Computed values

At the r2SCAN+rVV10 level, an unsupported (-101) nanosheet comprising 8 cationic layers of m-Hf0.5Zr0.5O2 (P21/c) (alternating Hf and Zr planes, 3 O adsorbed as peroxide on each surface per 35 Å² cell) (remark: not checked against measurements; the k-mesh can miss a band edge) shows an ionisation energy (mean of both faces) of 7.48 eV, an electron affinity (mean of both faces) of 4.17 eV and a calculated band gap (counting any surface states) of 3.3 eV.

According to one-shot HSE06 on r2SCAN+rVV10 orbitals and geometries, a freestanding (100)-oriented antipolar Pbca ZrO2 thin film with a thickness of 6 cation layers (2 adsorbed H2O per face per 27 Å² surface unit cell, indices based on a 10.1 × 5.3 × 5.1 Å unit cell) (remark: this method missed its lab check; sensitive to the arrangement of H; the k-mesh can miss a band edge) has an ionisation energy (from the bulk band edge, mean of both faces) of 8.08 eV.